ordered ZnSe0.2Te0.8 in Imm2, orthorhombic | PET-OMat-S+D3(BJ) (machine-learned potential) | ΔEf -0.4 eV atom⁻¹